First-principles data

BaW0.65Mo0.35O4 (I41/a), substitutionally disordered alloy / r2SCAN / E_f -2.8 eV atom⁻¹